Crystal  Symmetry  Case  Theory  Remark  Result  measured
TaWMo4CuIr  Pmm2  +1% biaxial strain in the (010) plane  HISS  doubtful: the average over energy may be far from the value at the Fermi level itself, and can even change the other way  electronic DOS in a window of about ±0.2 eV centered on the Fermi energy 0.609 states/eV per atom  -
Ta7Mo  Pmmm  -  PBEsol  -  electronic DOS in a window of about ±0.2 eV centered on the Fermi energy 1.091 states/eV per atom  -
Nb2Fe2In  P4/mbm  -  PBEsol  -  electronic DOS in a window of about ±0.2 eV centered on the Fermi energy 0.853 states/eV per atom  -
LaZnAl2Ga  I4mm  -  vdW-DF-C09  -  electronic DOS in a window of about ±0.2 eV centered on the Fermi energy 0.345 states/eV per atom  -
lanthanum hexaboride  Pm-3m  -  PBEsol  -  electronic DOS in a window of about ±0.2 eV centered on the Fermi energy 0.128 states/eV per atom; shear modulus (VRH average) 134.1 GPa; Hill-averaged Young's modulus 322.5 GPa; single-crystal elastic constant C11 489.5 GPa; single-crystal elastic constant C12 26.37 GPa; single-crystal elastic constant C44 91.46 GPa  Young's modulus 400 GPa, C11 474 GPa (single crystal, 200 K, ultrasonic), C12 18 GPa (single crystal, 200 K, ultrasonic), C44 84 GPa (single crystal, 200 K, ultrasonic)
ruthenium  -  uniaxial [11-20] strain of +1.5%  PBEsol  -  electronic DOS in a window of about ±0.2 eV centered on the Fermi energy 0.797 states/eV per atom; avg. Fermi velocity vF 6.527 10⁵ m/s; total energy per atom referenced to zero strain 4.728 meV per atom; uniaxial stress σ (positive in tension) 7.656 GPa  -
MgAu2Al  Fm-3m  -  revTPSS  -  electronic DOS in a window of about ±0.2 eV centered on the Fermi energy 0.256 states/eV per atom; avg. Fermi velocity vF 13.38 10⁵ m/s  -
PdCuSn4  P4/mmm  uniaxial [001] strain of +0.75%  LDA  -  electronic DOS in a window of about ±0.2 eV centered on the Fermi energy 0.366 states/eV per atom  -
YCo2B2  Fddd  keeping the YIr2B2 lattice  HISS+SOC  -  electronic DOS in a window of about ±0.2 eV centered on the Fermi energy 0.289 states/eV per atom  -
ordered Mo0.5W0.5Co2Ni  Cmmm  (010) in-plane biaxial strain of -2.4%  v2-sregTM  -  electronic DOS in a window of about ±0.2 eV centered on the Fermi energy 1.099 states/eV per atom  -
TiAg2Al5  I4/mmm  -  WC  -  electronic DOS in a window of about ±0.2 eV centered on the Fermi energy 0.258 states/eV per atom  -
Rh2CuGe  Fm-3m  -  PBEsol+SOC  -  electronic DOS in a window of about ±0.2 eV centered on the Fermi energy 0.394 states/eV per atom; avg. Fermi velocity vF 5.078 10⁵ m/s; shear modulus (VRH average) 78.53 GPa; Hill-averaged Young's modulus 211.7 GPa; single-crystal elastic constant C11 306.3 GPa; single-crystal elastic constant C12 194.2 GPa  -